Calculated properties

1. Al0.8125Ga0.1875N/In0.125Al0.375Ga0.5N on GaN(0001): HSE06 with spin–orbit coupling (remark: this method failed a lab check: barrier for holes) VBM of Al0.8125Ga0.1875N relative to In0.125Al0.375Ga0.5N -0.272 eV
2. tetragonal RhPtGaAl in P4mm: r²SCAN Pt-site Vzz -11.3 ×10²¹ V/m², EFG asymmetry (Pt) 0.00